[rev-vdW-DF2] I-precovered Mo(321) (6.3 I per nm²) with adsorbed CH₃OH, A = 1.11 nm²: shortest bond from adsorbate O to surface Mo = 2.25 Å, longest C-H bond length within the adsorbate = 1.10 Å, C-O bond length within the adsorbate = 1.46 Å, O-H bond length within the adsorbate = 0.99 Å